First-principles data

amorphous Al2O3 with 7.2 OH per nm², reaction Hf(NEtMe)4 → Hf(NEtMe)3* + NEtMe* (Hf(NEtMe)4 = tetrakis(ethylmethylamido)hafnium), 2.22 nm² cell
functional: ωB97M-V//r2SCAN+rVV10
remark: r2SCAN+rVV10 missed its lab check on barriers; one patch of a glass that a learned potential made; the slab has a lower form
ΔE_TS (vs. separated reactants): -0.76 eV

methylated amorphous SiO2 (a model of SiOCH), with 2.8 Si-CH3 and 1.4 OH per nm², reaction [C4H10O3Si]H* + RuO4 → [C4H10O3Si]ORuO2(OH)* at a full inhibitor layer of butyltrihydroxysilane (bound by Si(nBu)(OH)3 → SiC4H11O3* + H*; 2.8 per nm²), 1.45 nm² cell
functional: rev-vdW-DF2//r2SCAN+rVV10
remark: not checked against measurements; an unconfirmed saddle; one patch of a glass that a learned potential made; the slab may have a lower form
ΔE_TS (vs. separated reactants): 0.56 eV
activation barrier from the adsorbed state: 0.98 eV

bare Ru(0001), reaction Hf(MeCp)2Me(OMe) → C14H19HfO* + H* (by C-H scission; Hf(MeCp)2Me(OMe) = methoxo(methyl)bis(methylcyclopentadienyl)hafnium) at a full inhibitor layer of acetylacetone (enol) (bound by Hacac → C5H7O2* + ½ H2; 2.5 per nm²), less one molecule per cell,, 1.57 nm² cell
functional: rev-vdW-DF2//r2SCAN+rVV10
remark: not checked against measurements
ΔE_TS (vs. separated reactants): 0.15 eV
activation barrier from the adsorbed state: 1.12 eV
increase in TS energy caused by the inhibitor, relative to the uninhibited surface, each at its best site: 1.87 eV
reaction energy with the products still adsorbed, referenced to the separated reactants: -0.43 eV

bare W(110) surface, reaction [C4H10O3P]H* + HfCp(NMe2)3 → [C4H10O3P]Hf(C5H5)(NMe2)2* + HNMe2 (HfCp(NMe2)3 = (cyclopentadienyl)tris(dimethylamido)hafnium) at a full inhibitor layer of butylphosphonic acid (bound by BuPO3H2 → PC4H10O3* + ½ H2; 5.4 per nm²), less one molecule per cell,, lateral cell area: 1.48 nm²
functional: optB88-vdW//r2SCAN+rVV10
remark: not checked against measurements; a higher saddle may lie on the way; an unconfirmed saddle; the reference layer relaxed to a lower form
ΔE_TS (vs. separated reactants): 0.62 eV
activation barrier from the adsorbed state: 1.42 eV

non-crystalline HfO2 with 6.7 surface OH groups per square nanometer, reaction Hf(NMe2)4 → HfC8H24N4(H)* (in which the surface's O-H bond parts, with what it took from the surface in brackets; Hf(NMe2)4 = tetrakis(dimethylamido)hafnium) at a full inhibitor layer of chlorotrimethylsilane (bound by SiMe3Cl + H* → SiC3H9* + HCl; 2.5 per nm²), less one molecule per cell,, lateral cell area: 1.19 nm²
functional: r2SCAN+rVV10
remark: not checked against measurements; one patch of a glass that a learned potential made
ΔE_TS (vs. separated reactants): -0.87 eV
activation barrier from the adsorbed state: 0.20 eV
increase in TS energy caused by the inhibitor, relative to the uninhibited surface, each at its best site: 1.58 eV

bare Mo(110), reaction MoCl5 → MoCl4* + Cl* at a full inhibitor layer of (dimethylamino)trimethylsilane (bound by SiMe3(NMe2) → SiC5H14N* + ½ H2; 2.0 per nm²), 1.54 nm² cell
functional: r2SCAN+rVV10
remark: not checked against measurements; from a constrained structure, not a true saddle; the inhibitors move aside, over an unknown barrier
ΔE_TS (vs. separated reactants): -6.25 eV

a-Si3N4 with an areal density of 4.3 per nm² for NH2 and 4.3 per nm² for NH, reaction RuO4 → RuO4* (in which the surface's Si-N bond parts) at a full inhibitor layer of methanesulfonic acid (bound by MeSO3H + NH2* → CH3SO3* + NH3; 3.4 per nm²), less one molecule per cell,, lateral cell area: 1.16 nm²
functional: r2SCAN+rVV10
remark: not checked against measurements; a structure isn't fully relaxed; from a constrained structure, not a true saddle; its edge-sharing tetrahedra may be unusually reactive; one patch of a glass that a learned potential made; the slab has a lower form
ΔE_TS (vs. separated reactants): 2.90 eV
activation barrier from the adsorbed state: 3.61 eV
increase in TS energy caused by the inhibitor, relative to the uninhibited surface, each at its best site: 2.50 eV

bare Cu(111) surface, reaction [CH2S]H* + RuO4 → [CH2S]ORuO2(OH)* at a full inhibitor layer of methanethiol (bound by MeSH → CH3S* + ½ H2; 6.1 per nm²), lateral cell area: 1.48 nm²
functional: optB88-vdW//r2SCAN+rVV10
remark: not checked against measurements
ΔE_TS (vs. separated reactants): 0.15 eV
reaction energy with the products still adsorbed, referenced to the separated reactants: -1.29 eV